{"formula": "OH-terminated amorphous SiO2 (4.1 OH/nm²)", "case": "reaction O-H* + Si2Cl6 → O-Si(SiCl3)Cl2* + HCl (first ligand exchange; SiCl3 = trichlorosilyl), surface cell area 1.45 nm²", "xc": "r2SCAN+rVV10", "remark": "this method missed its lab check on barriers; one patch of a glass that a learned potential made", "E_a (relative to the adsorbed state) [eV]": 0.86, "E_TS relative to separated reactants [eV]": 0.08, "reverse activation energy from the adsorbed products [eV]": 1.02, "E_a,overall incl. desorption (largest energy increase from any state to a later one) [eV]": 0.86}